First-principles data

Q: What does LDA give for Cd3Zn3S5Se (P3m1)?
A: The calculated electronic band gap is 1.0 eV.

Task: estimate the MACE-MPA-0 (machine-learned potential) result for γ-MoC (-0.5% uniaxial strain parallel to [0001]).
Answer: lowest zone-centre optic mode frequency (negative when imaginary) 442.4 cm-1

Task: estimate the LDA result for PbMoSe4 (P3m1).
Answer: ΔHf -0.1 eV atom⁻¹

Experimentally, GeO2 (P3221) has a band gap of 6.6 eV (hexagonal, quartz type).
Q: What does GW (G₀W₀@PBEsol) give for hexagonal GeO2?
A: The calculated electronic band gap is 6.1 eV.